First-principles data

compound; system; method; remark; result
RuF3 adsorbate on the Al/Ru-terminated RuAl(110) facet; -; rev-vdW-DF2; -; "zero-point energy change on adsorption 0.06 eV; net Bader charge on the adsorbate -1.35 e; work function change on adsorption (one adsorbate per 1.01 nm²) 1.02 eV; highest harmonic wavenumber of the adsorbate 603 cm-1"
an O vacancy near the interface of HfO2/SiO2 on Si(001); 4.6 Å into the amorphous HfO2 from interface 3, the second interface of SiO2 with HfO2, at a site bonded to 3 Hf; DFT-HSE06; one site in one model; "net spin moment (charge state +1) 1 μB; shortest distance across the vacancy, Hf-Hf (charge state +1) 3.73 Å; largest Hirshfeld spin of one atom, on Hf (charge state +1) 0.37 μB"
gaseous B(CF3)3; name: tris(trifluoromethyl)borane; binary-encounter-Bethe (BEB) theory on G0W0 levels//ωB97X-D3(BJ); not checked against measurements; electron energy at the peak of the ionization cross section 118 eV
polar orthorhombic (Pca21) ZrO2 with Sc on 12.5% of the cation sites and compensating vacancies on 3.12% of the O sites; (001) film at -2% biaxial strain, one quasi-random Zr28Sc4O62 cell, uniform polarization reversal through the tetragonal structure; DFT-PBEsol; "not checked against measurements; the polar phase is strongly distorted"; "switching barrier 7.2 meV per formula unit; energy of the reversed state relative to the start, with the dopants left in place 6.9 meV per formula unit; spontaneous polarization (half the charge switched along c) 37.9 μC/cm²"